hydroxylated α-cristobalite SiO₂(101) with 4.9 single silanols per nm², reaction O-Mn(C5H5)* + H2 → O-MnH* + CpH (co-reactant's ligand exchange; following O-H* + MnCp2 → O-Mn(C5H5)* + CpH; the grafted Mn is bonded to one O and one OH of the surface), A = 1.63 nm² per surface cell
functional: r2SCAN+rVV10
remark: not checked against measurements; the reference surface isn't in its lowest form; the reference surface relaxed to a lower form
E_ads before reaction (negative = bound): -0.07 eV

NbSi₂ in P6₂22, freestanding 1.2 nm (10-10) film, atomic layers: 17, termination: Si on both faces, as-cut spacing to next Si layer: 0.66 Å, temperature: 300 K, transport direction: [0001]
functional: RPBE on rescaled r2SCAN geometries
remark: not checked against measurements
ballistic Landauer conductance per width: 5.26 G₀/nm
G_ballistic/A: 0.336 ×10¹⁵ S/m²
per-area ballistic conductance ratio (G/A)/(G/A)_bulk: 0.989
σ/σ_bulk in the constant relaxation time approximation with τ = τ_bulk: 0.405